First-principles data

Formula & System & Theory & Remark & Stable charge with the Fermi level at the VBM of In0.5Ga0.5As [e] & Stable charge with the Fermi level at the CBM of In0.5Ga0.5As [e] \\
\hline
interstitial H near the interface of Al2O3 on cation-terminated In0.5Ga0.5As(001) & 0.4 Å into the amorphous Al2O3 from interface 1, the upper cation-terminated (001) face of In0.5Ga0.5As against Al2O3, bonded to 1 O at charge +1, bonded to 1 In at charge -1 & TASK & one site in one model; shallow levels aren't counted; includes a wider rearrangement of the stack & 1 & -1 \\